formula & space group & system & theory & remark & result \\
\hline
zirconium silicide Zr$_{2}$Si & I4/mcm, no. 140 & isolated As solute atom & r2SCAN & it replaces Si & solution enthalpy at the solid solubility limit -0.10 eV; volume change 0.7 Å³ per solute atom \\
monoclinic HfO$_{2}$ & P2$_{1}$/c, no. 14 & nitrogen atom occupying an oxygen lattice site next to a nitrogen atom occupying an oxygen lattice site & HSE06 & - & total magnetic moment in charge state +4 0 μB; total magnetic moment in charge state +3 1 μB; total magnetic moment in charge state +1 1 μB; total magnetic moment in charge state -2 0 μB \\
lead zirconium oxide PbZrO$_{4}$ & I4$_{1}$/a, no. 88 & (112) surface plane, outermost layer 2 O, subsurface O, from the bulk band edges & HSE06 & - & electron affinity χ 5.04 eV \\
Sr2SnS4 & Ama2 & neutral Sr vacancy, site 4b at 0.25 0.19 0.46, Sr-rich & r2SCAN+rVV10 & - & change in net magnetisation 0.0 μB \\
Ca0.875La0.125VO3 & Pnma & random alloy & r2SCAN+U & - & E$_{form}$ -2.99 eV per atom \\
barium tantalum oxide Ba$_{2}$TaO$_{4}$ & I4/mmm, no. 139 & (001) surface plane, outermost layer BaO, subsurface TaO$_{2}$ & r2SCAN & - & tensile surface stress τ averaged over in-plane directions 1.2 N/m \\
NpHIBr & R3m & - & r2SCAN+rVV10 & - & layer thickness z$_{max}$ − z$_{min}$ from atomic coordinates 4.11 Å; layer strain upon isolation from the bulk 0.0 %; layer-to-layer distance in the crystal 7.40 Å; shortest distance between atoms in adjacent layers 4.03 Å \\
indium aluminum nitride InAlN$_{2}$ & I$\bar{4}$2d, no. 122 & aluminum vacancy, atomic chemical potentials pinned by the products of host decomposition & r2SCAN with HSE06 band edges & - & formation energy E$_{f}$ of the defect with charge +3 for a Fermi level at the top of the valence band 2.66 eV; formation energy E$_{f}$ of the defect with charge +2 for a Fermi level at the top of the valence band 3.62 eV; formation energy E$_{f}$ of the defect with charge +1 for a Fermi level at the top of the valence band 4.83 eV; formation energy E$_{f}$ of the defect with charge -1 for a Fermi level at the top of the valence band 8.52 eV; formation energy E$_{f}$ of the defect with charge -2 for a Fermi level at the top of the valence band 10.81 eV; formation energy E$_{f}$ of the defect with charge -3 for a Fermi level at the top of the valence band 13.54 eV \\
scandium gallium oxide Sc$_{3}$GaO$_{6}$ & R$\bar{3}$, no. 148 & nickel atom occupying a scandium lattice site, growth conditions giving the lowest defect formation energy & r2SCAN with HSE06 band edges & - & formation energy E$_{f}$ of the defect with charge +3 for a Fermi level at the top of the valence band -0.33 eV; formation energy E$_{f}$ of the defect with charge +2 for a Fermi level at the top of the valence band -0.20 eV; formation energy E$_{f}$ of the defect with charge +1 for a Fermi level at the top of the valence band 0.21 eV; formation energy E$_{f}$ of the defect with charge 0 for a Fermi level at the top of the valence band 1.71 eV; formation energy E$_{f}$ of the defect with charge -1 for a Fermi level at the top of the valence band 3.66 eV; formation energy E$_{f}$ of the defect with charge -2 for a Fermi level at the top of the valence band 8.81 eV \\
Sr$_{6}$YFe(BO$_{3}$)$_{6}$ & R$\bar{3}$, no. 148 & (11$\bar{2}$0) surface plane, outermost layer SrO, subsurface Sr & r2SCAN+U & - & local magnetic moment of the topmost Fe atoms 4.01 μB \\
kyanite (Al$_{2}$SiO$_{5}$) & - & neutral silicon vacancy, Si-rich chemical potentials, position 2i, (x, y, z) = (0.21, 0.7, 0.07) & r2SCAN & - & change in net magnetisation 0.0 μB \\
chromium fluoride CrF$_{5}$ & Pbcm, no. 57 & (110) surface plane, outermost layer F, subsurface 2 F, from the bulk band edges & r2SCAN+U+rVV10 & - & E$_{vac}$ − E$_{VBM}$ 9.30 eV \\
potassium copper fluoride K$_{2}$CuF$_{4}$ & Cmce, no. 64 & (100) surface plane, outermost layer F, subsurface K, from the bulk band edges & HSE06 & - & electron affinity χ 1.41 eV \\
uranium rhenium carbide UReC$_{2}$ & Pnma, no. 62 & (100) surface plane, outermost layer URe, subsurface C & r2SCAN & - & local magnetic moment of the topmost U atoms 1.83 μB \\
zincblende GaAs & - & arsenic vacancy next to hydrogen in an interstitial position & HSE06 & v_As–H_i can rearrange into a lower defect; v_As can rearrange into a lower defect & E$_{b}$ for p-type limit, E$_{F}$ = E$_{v}$ (energy released on pairing) 1.32 eV; E$_{b}$ for E$_{F}$ = E$_{v}$ + E$_{g}$/2 (energy released on pairing) 1.67 eV; E$_{b}$ for neutral pair from neutral constituents (energy released on pairing) 2.62 eV \\
Ca$_{4}$MgRh intermetallic & C2/c, no. 15 & (110) surface plane, outermost layer Mg, subsurface Ca & r2SCAN & - & shift of the outer Mg atoms toward the vacuum, relative to the slab midplane 0.12 Å \\